r²SCAN predicts that Co17Ni12 (space group I-43m) has a magnetic moment of 1.38 Bohr magnetons per atom.

r²SCAN+rVV10 predicts that KMoN2 (space group C2/c) has a magnetic moment of 0.00 Bohr magnetons per atom.

r²SCAN gives ZrAsP (space group P4/nmm) a magnetic moment of 0.00 Bohr magnetons per atom.

r²SCAN+U predicts that Ca6VO8 (space group Fm-3m) (remark: the magnetic order is undecided) has a magnetic moment of 0.07 Bohr magnetons per atom.

r²SCAN+D4 predicts that Bi6MoO9Cl6 (space group Pc) has a magnetic moment of 0.00 Bohr magnetons per atom.

r²SCAN predicts that IrCu (space group R-3m) (remark: the magnetic order is undecided) has a magnetic moment of 0.15 Bohr magnetons per atom.

r²SCAN predicts that Ti3Mo4 (space group R-3m) has a magnetic moment of 0.00 Bohr magnetons per atom.

r²SCAN gives Fe3Co4Ni16B6 (space group F-43m) a magnetic moment of 0.67 Bohr magnetons per atom.

PBE0 predicts that Y7AlGeSi7O28 (space group P1) has a magnetic moment of 0.00 Bohr magnetons per atom.

r²SCAN predicts that Fe2Cu2Si (space group Cmcm) has a magnetic moment of 1.00 Bohr magnetons per atom.

r²SCAN gives Sm6Ge2RuS14 (space group P3) (remark: 4f moments left out) a magnetic moment of 0.00 Bohr magnetons per atom.

r²SCAN gives Ti3Co4Al8 (space group Fm-3m) a magnetic moment of 0.00 Bohr magnetons per atom.

r²SCANh gives AgTaO3 (space group R-3c) a magnetic moment of 0.00 Bohr magnetons per atom.

r²SCAN predicts that LaCo2Al3 (space group P6/mmm) (remark: the magnetic order is undecided) has a magnetic moment of 0.47 Bohr magnetons per atom.

r²SCAN predicts that GaAl3Te6 (space group P-1) has a magnetic moment of 0.00 Bohr magnetons per atom.

r²SCAN predicts that Ba6Mg20In3 (space group R-3m) has a magnetic moment of 0.03 Bohr magnetons per atom.

r²SCAN gives NiPt2P6 (space group P-3) a magnetic moment of 0.00 Bohr magnetons per atom.

GGA-PBEsol gives KHf4N5 (space group R-3m) a magnetic moment of 0.00 Bohr magnetons per atom.

r²SCAN gives Zr8Ni9Sn8 (space group F-43m) a magnetic moment of 0.00 Bohr magnetons per atom.

r²SCAN gives K6Li16Au7 (space group Fm-3m) a magnetic moment of 0.00 Bohr magnetons per atom.

r²SCAN gives Sc2Zr5N8 (space group R-3m) a magnetic moment of 0.00 Bohr magnetons per atom.

r²SCAN+rVV10 predicts that Cu2Ti8Se16I (space group R3m) has a magnetic moment of 0.00 Bohr magnetons per atom.

r²SCAN predicts that Sm4Re3Al5 (space group Amm2) (remark: 4f moments left out) has a magnetic moment of 0.00 Bohr magnetons per atom.

r²SCAN gives Ti2InC (space group R-3m) a magnetic moment of 0.00 Bohr magnetons per atom.